We ran r2SCAN+rVV10 on La-doped tetragonal (P42/nmc) Hf0.5Zr0.5O2 with La on 6.25% of cation sites and compensating vacancies on 1.56% of O sites (coherent with the (111) plane of the polar phase at +3% biaxial strain, in its own most stable orientation, one SQS supercell (Hf15Zr15La2O63)) (remark: the tetragonal cell is distorted, and is tetragonal only on average) and found that its mean Bader charge on La atoms is 2.15 e, its mean Bader charge on Hf atoms is 2.72 e, its mean Bader charge on Zr atoms is 2.69 e and its mean Bader charge on O atoms is -1.36 e.
When La-doped tetragonal (P42/nmc) HfO2 with La on 6.25% of cation sites and compensating vacancies on 1.56% of O sites (coherent with the (111) plane of the polar phase at 0% biaxial strain, in its own most stable orientation, one SQS supercell (Hf30La2O63)) is calculated with r2SCAN+rVV10 (remark: the tetragonal cell is distorted, and is tetragonal only on average), the mean Bader charge on La atoms is 2.15 e, the mean Bader charge on Hf atoms is 2.73 e and the mean Bader charge on O atoms is -1.37 e.